scattering in proportion to the density of states in r2SCAN with spin-orbit coupling predicts that ScOCl [R-3m] (temperature: 600, doping: 21) has a thermopower at 600 K for electron doping of 10²¹ cm⁻³ in the DOS scattering model of -111 μV K⁻¹ and a S (p-type, 10²¹ cm⁻³, 600 K, 1/τ ∝ DOS) of 107 μV K⁻¹.
r2SCAN+rVV10 predicts that β-SnF2 [P212121] has a maximum phonon frequency ω_max at the Gamma point (no NAC) of 450 cm⁻¹, a Raman shift of the strongest line from 120 to 400 cm⁻¹ of 363 cm⁻¹, an absolute Raman efficiency of the dominant line in the 120–400 cm⁻¹ window of 108.3 10⁻⁹ per cm and steradian, a total Raman dS/dΩ (non-LO modes, 120–400 cm⁻¹) of 161.6 10⁻⁹ per cm and steradian and an integrated intensity of the strongest Raman peak between 120 and 400 cm⁻¹ relative to the total above 50 cm⁻¹ (LO modes excluded) of 26 %.